Computed values

Formula & Space group & Theory & Magnetic moment increase Δμ/μ under 1% tensile volumetric strain [%] \\
\hline
orthorhombic Tc₂MnB₃ & Cmcm & r2SCAN & 1.24 \\